According to PET-OMat-S (machine-learned potential), Ti4HfSiN2 (space group P-6m2) has an elastic modulus C44 of 49.47 GPa, a Voigt-Reuss-Hill Poisson ratio ν_VRH of 0.322, a speed of sound (longitudinal, polycrystalline) of 5.974 km/s, a transverse wave speed c_T in a polycrystalline solid of 3.060 km/s and a θ_D from elastic constants of 427.1 K.
At the SevenNet-0 (machine-learned potential) level, NbCo3Al2 (space group P4/mmm) shows an atomic volume of 12.7 A^3/atom.
At the DFT-r2SCAN level, Ru6CoIr (space group Pm-3) shows a formation energy from the elements of 0.38 eV per atom.
According to PET-OMat-S (machine-learned potential), MnCo3Pt2Ni2 (space group P-4m2) has a lowest zone-center optical phonon frequency (negative if imaginary) of 93.36 cm⁻¹.
According to mTASK, Ba2MnZnO2SeS (space group P3m1) (spins ferromagnetic) has a net magnetic moment μ of 0.62 Bohr magnetons per atom.
According to SevenNet-l3i5 (machine-learned potential), WMoSi3C5 (space group R3m) has an atomic volume of 11.4 A^3/atom.
According to DFT-HSE06, CuSnSb2 (space group I-42d) has a theoretical band-gap energy of 0.00 eV.
At the PET-OMat-S (machine-learned potential) level, CdZr2Mo (space group P4/mmm) shows a formation energy from the elements of -0.11 eV per atom.
At the LAK level, chalcopyrite magnesium silicon nitride (+2.4% biaxial strain in the (001) plane) shows a strain energy of 7.363 meV atom⁻¹ and a half-trace of the in-plane stress tensor (compression negative) of 4.573 GPa.
At the WC level, WVO4 (space group I4_1md) (+3% uniaxial strain along [100], other dimensions held) shows a theoretical band-gap energy of 0.00 eV.
According to PET-OMat-S (machine-learned potential), Y4Ni2ZnGa (space group R-3m) (remark: without LO-TO splitting) has a highest optical phonon frequency at Γ of 174 cm⁻¹.
According to DFT-PBEsol, Pd4Zn3Ag2 (space group Immm) (on the lattice of Pd4Cd3Ag2) has a N(E) within ~0.2 eV of E_F of 0.332 states/eV per atom.